* tetragonal tin platinum oxide SnPtO4(1 1 0) slab (No. 109), film thickness 6.9 Å: hybrid DFT (HSE06) mean distance to the nearest neighbour 1.974 Å, distance between the film's outermost nuclei 6.632 Å, shortest distance between two atoms 1.947 Å
* cubic magnesium platinum telluride MgPtTe (No. 216), selenium replacing tellurium, 1 out of 8: DFT (r2SCAN) substitution energy 0.29 eV
* Nb2CuAl3 (P63/mmc): HISS density of states within about 0.4 eV of the Fermi level 0.185 states/eV per atom
* WMo4S4Se6, Te substituting for Se (site 1 of 6) in a sheet, 1 in 12: DFT-PBEsol calculated widest gap near the Fermi level 1.654 eV, calculated gap between filled and empty levels 1.654 eV
* orthorhombic barium magnesium sulfide BaMgS2(0 0 1) slab (No. 59), film thickness 9.4 Å: DFT (r2SCAN) calculated band gap 2.70 eV
* hexagonal niobium ruthenium germanide NbRuGe (No. 187), neutral vacant ruthenium site, 36-atom supercell: DFT (r2SCAN) density of states within about 0.4 eV of the Fermi level 0.553 states/eV per atom
* rhombohedral lanthanum selenide La2Se3(0001) slab (No. 167), film thickness 9.8 Å: hybrid DFT (HSE06) electron affinity 4.18 eV
* tetragonal intermetallic HfTiMoNi (No. 99), neutral vacant hafnium site, 32-atom supercell: HSE12 density of states within about 0.4 eV of the Fermi level 0.532 states/eV per atom